formula & symmetry & system & functional & remark & result \\
\hline
chlorine-covered silicon (001) 2×1 surface & - & reaction SiH4(g) + Cl* → SiH3* + HCl(g) (exchange with a surface group; the two bonds swap partners) at a surface Si atom, 2.36 nm² surface cell & ωB97M-V//r2SCAN+rVV10 & not checked against measurements; includes a rearrangement after desorption; other bonds change too & overall energy barrier including desorption (largest rise from any state to a later one) 2.02 eV \\
β-trisilicon tetranitride & No. 176 & Sb-for-Si substitution (Sb_Si), q = -1, Sb relaxed into a vacancy–Sb_i-like complex, phonon–electron scattering omitted, n_def = 1 × 10^20 cm^-3, directional avg. & HSE06 (partly with r2SCAN force constants) + T-matrix and Boltzmann transport & the same calculation in r2SCAN missed its lab check on dopants that give free carriers; the defect's scattering is probably a little low; this method makes the pure crystal's conductivity far too high & LTC at 300 K with a 20 nm boundary MFP 16.2 W/(m K); LTC at 300 K with a 100 nm boundary MFP 27.8 W/(m K); LTC at 300 K with a 1000 nm boundary MFP 41.4 W/(m K) \\
the gas-phase reaction P(OMe)3 + NH3 → P(NH2)(OMe)2 + MeOH & - & - & transition-state theory on CCSD(T)//PBE0-D3(BJ) & not checked against measurements; the barrier from the reactants' complex may be much higher & log10 of the pseudo-first-order rate coefficient (s⁻¹) at 200 °C under 100 Pa of the co-reactant -20.6; log10 of the pseudo-first-order rate coefficient (s⁻¹) at 300 °C under 100 Pa of the co-reactant -16.7; log10 of the pseudo-first-order rate coefficient (s⁻¹) at 400 °C under 100 Pa of the co-reactant -13.9 \\
amorphous solid ZrAl & - & melt-quenched, frozen ions & PBEsol + Kubo-Greenwood & the same calculation in r2SCAN missed its lab check on glasses; a learned potential made the glass & ρ(T → 0) 181 μΩ·cm \\
tetragonal-phase HfO2 (P42/nmc) with substitutional nitrogen on 3.12% of the anion sublattice and 1.56% of oxygen sites left empty as compensating vacancies & - & pseudomorphic to the polar phase's (001) plane biaxially strained by +2%, adopting its own minimum-energy orientation, Hf32O61N2 cell & r2SCAN+rVV10 & the tetragonal cell is distorted, and is tetragonal only on average & ECN(Hf) 6.2; average first-shell bond length of Hf 2.126 Å; ECN(O) 3.2; average first-shell bond length of O 2.128 Å; ECN(N) 3.6; average first-shell bond length of N 2.140 Å \\
an isolated pair of neutral F and Sc atoms & - & lowest electronic state found, relative to the separate atoms & scalar-relativistic r2SCAN & not checked against measurements & interaction energy ΔE_int at 0.9 Å 47.33 eV; interaction energy ΔE_int at 1 Å 28.21 eV; interaction energy ΔE_int at 1.1 Å 15.59 eV; interaction energy ΔE_int at 1.2 Å 7.061 eV; interaction energy ΔE_int at 1.3 Å 1.381 eV; interaction energy ΔE_int at 1.4 Å -2.233 eV \\
Zr2Au & No. 139 & geometry optimized at the r²SCAN level & HSE06 & the lattice has imaginary phonons at 295 K in one or more functionals & (ρ₀λ)_a, constant mean free path 19.0 ×10⁻¹⁶ Ω m²; (ρ₀λ)_c, constant mean free path 25.8 ×10⁻¹⁶ Ω m²; resistivity times electron mean free path (same λ for all states, from the directional mean of the conductivity) 20.8 ×10⁻¹⁶ Ω m² \\
wurtzite Al0.75Sc0.25N with La on 8.33% of the cation sites & - & (0001) film at -1% biaxial strain, one quasi-random Al32Sc12La4N48 cell & PBEsol & not checked against measurements & ε_11^S (static, ⊥ c) 11.38; ε_∥(0) for E ∥ c at fixed strain 15.23 \\
pyridine adsorbed on bare θ-TaN(0001), ending in Ta & - & molecular adsorption, coverage 1.12 nm⁻² & r2SCAN+rVV10 & this method missed its lab check; the surface is metastable, as it has a lower form & adsorption energy E_ads (negative = exothermic) -4.65 eV \\
4H-carborundum & - & Ni-for-Si substitution (Ni_Si), 4H phase, S = 1/2 center at the Si h site, net charge +1 e, local symmetry close to Cs & PBEsol on HSE06 geometries & - & N↑ − N↓ summed over all C atoms 0.47 electrons; N↑ − N↓ summed over all Ni atoms 0.42 electrons; N↑ − N↓ summed over all Si atoms 0.11 electrons \\
reaction Si(OH)2(NH2)(OSiH3) + H2O → Si(OH)3(NH2) + SiH3(OH) in aqueous solution & - & purely implicit solvation in pure water, undissociated molecules at 1 M & ωB97M-V/SMD//B3LYP-D4 & checked against only a few measurements & Δ_rG(25 °C) 5.2 kJ/mol; electronic energy difference ΔE_el (products minus reactants) 19.2 kJ/mol \\
the gas-phase dissociation GeMe2I2 → GeMeI2 + CH3 & - & - & PBE0-D3(BJ)//ωB97X-D3(BJ) & not checked against measurements & BDE at 0 K 3.08 eV \\
decomposition of adsorbed Ni(CO)4 to adsorbed Ni(CO)3 and CO over Al/Ni-terminated NiAl(110) with 22.4 preadsorbed nickel atoms per square nanometer & - & surface cell area 0.94 nm² & optB88-vdW//rev-vdW-DF2 & the same calculation in rev-vdW-DF2 missed its lab check on clean surfaces' barriers; the surface itself rearranges; an adsorbed state may be short-lived; it may split as it lands & intrinsic activation energy of the surface step, from the adsorbed reactant 0.46 eV \\
wurtzite GaN with Zn on 33.3% of the cation sites and Ta on 16.7% of the cation sites & - & stress-free, one quasi-random Ga24Zn16Ta8N48 cell & r2SCAN+rVV10 & - & ECN(N) 3.9; average first-shell bond length of N 1.972 Å \\
NH adlayer on the Si-terminated (10-11) surface of hexagonal MoSi2 & - & surface cell area 1.07 nm² & optB88-vdW//rev-vdW-DF2 & not checked against measurements & E_f per adsorbate at 0.9 nm⁻² (average, referenced to NH3(g) and H2(g)) -0.73 eV; E_f per adsorbate at 5.6 nm⁻² (average, referenced to NH3(g) and H2(g)) -0.73 eV; E_f per adsorbate at 7.5 nm⁻² (average, referenced to NH3(g) and H2(g)) -0.72 eV; E_f per adsorbate at 9.4 nm⁻² (average, referenced to NH3(g) and H2(g)) -0.70 eV; E_f per adsorbate at 11.2 nm⁻² (average, referenced to NH3(g) and H2(g)) -0.63 eV \\
substitution step from [WO(O2)2(H2O)2] + H2O2 to [WO(HO2)(H2O2)(O2)(OH)] + H2O in water & - & ligand, in any protonation state: peroxide & PBE0-D3(BJ)/SMD//B3LYP-D4 with 12 explicit outer waters & not checked against measurements, and ωB97M-V/SMD's mean absolute error on binding constants is 1.8 log units & logarithm of the equilibrium constant (log_10 K) at 25 °C -4.5 \\
gaseous Ti(OH) & - & name: hydroxotitanium & PBE0-D3(BJ)//ωB97X-D3(BJ) & not checked against measurements; a ground state's spin is unsure & vertical ionization energy 6.60 eV; EA_vert 0.60 eV; EA_ad 0.64 eV \\
CoSi2(111) (bare, Si-Co-Si termination) & - & Si atom (in F3Si; bonded to 3 F, and to Co of the surface) of reacted SiF4 (split into F3Si (on Co) and F (on Si)), areal coverage of 0.91 per square nanometer & RPBE ΔSCF on r2SCAN+rVV10 geometries & its lab check passed, but had no case like this; other products may be lower & Si 2p3/2 core-level binding energy relative to E_F (calibrated against one experimental peak) 101.40 eV; silicon 2p3/2 core-electron binding energy shift (ΔCEBE) from the same level in the substrate 1.90 eV \\
TiSi2 & Fddd & O migration by the interstitial mechanism, with a the shortest axis and c the longest, in the fastest direction, along [100] & r2SCAN + harmonic transition-state theory & not checked against measurements; reaching this path from the most stable site may cost more & log10 of the diffusion coefficient in m²/s at 100 °C -13.6; log10 of the diffusion coefficient in m²/s at 400 °C -10.5; log10 of the diffusion coefficient in m²/s at 800 °C -9.0; Arrhenius activation energy E_a of diffusion at 400 °C 0.51 eV; log₁₀ of the diffusivity prefactor in m²/s at 400 °C -6.6 \\
the gas-phase dissociative ionization e⁻ + SnH2I → SnH2⁺ (as loosely held pieces) + I + 2 e⁻ & - & - & PBE0-D3(BJ)//ωB97X-D3(BJ) & not checked against measurements & thermodynamic threshold energy at 0 K 9.61 eV \\
InGaZnO4 quenched into the amorphous state at 270 K ps⁻¹ & - & O atom (bonded to 1 In, 1 Ga and 1 Zn; to 1 In, 2 Ga and 1 Zn without the defect; 3.01 Å from the defect) at interstitial H (charge +1; as a hydroxyl; nearest metals Zn at 2.2 Å, Ga at 2.4 Å, Zn at 2.6 Å, Zn at 2.7 Å and In at 2.7 Å) & HSE06 on r2SCAN geometries & such values missed their lab check; a learned potential made the glass & ¹⁷O quadrupolar coupling constant C_Q 3.43 MHz \\
reaction 3 MoH2Cp2(g) + SiCl4(g) + 8 H2(g) → Mo3Si(s) + 3 CpH(g) + 15/2 C2H4(g) + 4 HCl(g) & - & - & optB88-vdW//rev-vdW-DF2 & this method missed its lab check, putting depositions too far uphill & electronic energy change of the reaction, ΔE 2.01 eV; Gibbs free energy change at 200 °C for gaseous reactants and products each at 1 bar -0.27 eV; Gibbs free energy change at 300 °C for gaseous reactants and products each at 1 bar -0.97 eV; Gibbs free energy change at 400 °C for gaseous reactants and products each at 1 bar -1.62 eV \\
Al-terminated CsCl-type RuAl(100) with one adsorbed O atom per cell & - & 142 Å² surface cell & PBEsol + Boltzmann transport & the same calculation in r2SCAN missed its lab check on pure metals; a wider cell would probably scatter more & fraction of drift momentum lost in surface scattering, 1 - p (0 if specular) 0.162; thickness-normalized surface resistivity contribution, Δρ·t per surface, thick film 1.37 μΩ cm nm; diffuse electron scattering cross section per defect 21.2 Å²; increase in ρt over the clean surface, normalized to 1 defect per nm² 1.79 μΩ cm nm \\
freestanding (101)-oriented ZrO2 thin film 8 cation layers thick, cut from the ferroelectric orthorhombic Pca2_1 phase & - & 1×2 slab, polar c axis, OH⁻ and H⁺ adsorbed on the positive and negative faces respectively, 1 of each per 74 Å² cell & r2SCAN+rVV10 & not checked against measurements & interlayer spacing between cation layers 7 and 8 (numbered from the positively polarized surface) 1.632 Å \\
clean tungsten (110) surface & - & full inhibitor layer of pentanenitrile (bound by BuCN → C5H8N* + ½ H2), 1.48 nm² slab cell, inhibitor loading 2.7 molecules/nm² & optB88-vdW//r2SCAN+rVV10 & r2SCAN+rVV10 missed its lab check on layers' densities and losses & average reaction energy per molecule -2.79 eV; re-adsorption reaction energy of the least strongly bound molecule -2.46 eV \\
Mo–O bond cleavage in adsorbed MoO on Mo(321), leaving Mo* and O* & - & - & harmonic transition-state theory on optB88-vdW//rev-vdW-DF2 & the same calculation in rev-vdW-DF2 missed its lab check on barriers & log10 of the forward rate coefficient in s⁻¹ at 200 °C 6.8; log10 of the forward rate coefficient in s⁻¹ at 300 °C 7.8; log10 of the forward rate coefficient in s⁻¹ at 400 °C 8.6; log10 of the reverse reaction rate per site in s⁻¹ at unit coverages and 300 °C 9.3 \\
dissociation of adsorbed Ti(NH)I2 into adsorbed Ti(NH)I and I on the N/Ti-terminated TiN(100) surface & - & - & optB88-vdW//rev-vdW-DF2 & this method puts whole depositions too far uphill & ΔE of reaction with adsorbates at infinite separation 0.79 eV \\
gas-phase reaction GaH2(OiPr) → GaH2 + OiPr & - & - & a collision-limit estimate on r2SCAN-D4//PBE0-D3(BJ) & not checked against measurements & log10 of an upper bound on the high-pressure rate constant in s⁻¹ at 200 °C -23.3; log10 of an upper bound on the high-pressure rate constant in s⁻¹ at 300 °C -16.0; log10 of an upper bound on the high-pressure rate constant in s⁻¹ at 400 °C -10.9 \\
wurtzite Al0.75Sc0.25N with Ga on 16.7% of the cation sites & - & (0001) film at +1% biaxial strain, one quasi-random Al28Sc12Ga8N48 cell & r2SCAN+rVV10 & not checked against measurements & ε_11^S (static, ⊥ c) 9.50; ε_∥(0) for E ∥ c at fixed strain 12.59 \\
uncovered amorphous Al2O3 surface & - & top Al atom (originally bonded to 3 O) carrying 3 Cl and 1 py (the surface has 3 H on its O atoms; py = pyridine), 1.11 nm² surface cell & r2SCAN+rVV10 & one patch of a glass that a learned potential made & QTAIM charge of the Al atom 2.52 e; total Bader charge on the ligands -2.50 e; outward displacement Δz of the aluminum atom 1.87 Å; length of the shortest bond between Al and a surface atom 1.78 Å; number of remaining Al–surface bonds 1 \\
HCl-induced splitting of TaO(OH)2-OTaO(OH)2 (Ta2O5 model cluster) at its Ta–O bond under aqueous conditions & - & 3 additional explicit water molecules, 1 M preassociated etchant, incoming ligand binds to the metal first & LC-ωPBE-D3(BJ)/SMD//B3LYP-D4 & this method missed its lab check; includes the metal's uptake of water; the metal may hold too few waters; forms with a further bridge, which can be much lower, were left out & ΔG_RC relative to isolated reactants (T = 25 °C) -90.4 kJ/mol; relative Gibbs energy of TS1 (Ta-Cl formation, 25 °C, separated reactants taken as zero) -54.7 kJ/mol; Gibbs energy with respect to the infinitely separated reactants of the intermediate with the bond intact and a new group other than water coordinated to the metal at 25 °C -89.9 kJ/mol; ΔG(separated reactants → product complex) at 25 °C -68.8 kJ/mol \\
substitutional H impurity at a lattice site 4.3 Å beneath the (111) surface of Rh & - & H sits at the side of the vacancy, whose formation is included & rev-vdW-DF2 & this method missed its lab check on pure metals & substitution energy (H taken from gaseous ½ H2, Rh returned to solid Rh) 1.96 eV \\